DFT results

formula	symmetry	functional	result
Au2Ge2TiY	P3m1, No. 156	PBEsol+SOC	magnetization M 0.16 μB/atom
Sc3NbN4	Cmmm	PBEsol+DMFT	largest screened d-shell local moment in the paramagnetic phase 0.120 μ_B; largest unscreened (instantaneous) d-shell local moment 1.575 μ_B; quasiparticle mass renormalisation 1.065